Computed values

crystal  symmetry  system  method  remark  result
low quartz (SiO₂)  -  Cu interstitial defect, net spin 1 μB at charge 0 and 0 μB at charge -1, in a metastable form at charge -1  r²SCAN  one charge is never the lowest (negative U); such energies were too low in their lab check  vertical emission energy if radiative (electron capture at charge 0) 0.30 eV; vertical photoionization energy (electron release from charge -1) 3.13 eV; vertical emission energy if radiative (hole capture at charge -1) 3.48 eV; vertical photoionization energy (hole release from charge 0) 6.30 eV
InGaZnO₄  No. 10  complex of Zn on the Ga site and Zn on the Ga site, Ga and Zn ordered in rows, charge +1, spin 3/2, about Cs symmetry, nucleus: Zn with 4 O at 1.95 to 2.00 Å, part of the defect, 2.52 Å from the atom with the most spin  PBEsol on HSE06 geometries  a mean over unlike nuclei or directions; the isotropic part lacks core polarization  isotropic ⁶⁷Zn hyperfine coupling a -6.06 MHz; axial ⁶⁷Zn hyperfine coupling b (A∥ = a + 2b) 1.40 MHz